DFT results

The ligand transfer F* + SiHCl(CH3)2 → Cl* + SiHF(CH3)2, which hands Cl to a top Hf atom (originally bonded to 6 F) on HfF4 in the amorphous phase (A = 1.39 nm² per surface cell) was studied in r2SCAN+rVV10 (remark: one site of one small amorphous model), where its net Bader charge on the reacting F atom at the saddle point equals -0.79 e, its net Bader charge on the reacting Hf atom at the saddle point equals 2.86 e, its net Bader charge on the reacting Si atom at the saddle point equals 2.89 e and its net Bader charge on the reacting Cl atom at the saddle point equals -0.66 e. Within r2SCAN+rVV10, the reaction C5HF6O2* + H2O → Hhfac + OH* at a full inhibitor layer of hexafluoroacetylacetone (enol) (bound by Hhfac → C5HO2F6* + ½ H2; 2.5 per nm²) on Ru (0001), bare (slab cell with a surface area of 1.57 nm²) is found to have a Bader partial charge on the reacting F atom in the transition-state structure of -0.68 e and a Bader partial charge on the reacting H atom in the transition-state structure of 0.63 e. Within r2SCAN+rVV10, the reaction C5HF6O2* + H2O → Hhfac + OH* at a full inhibitor layer of hexafluoroacetylacetone (enol) (bound by Hhfac → C5HO2F6* + ½ H2; 2.0 per nm²) on W (110), bare (slab cell with a surface area of 1.48 nm²) is found to have a Bader partial charge on the reacting F atom in the transition-state structure of -0.68 e and a Bader partial charge on the reacting H atom in the transition-state structure of 0.66 e.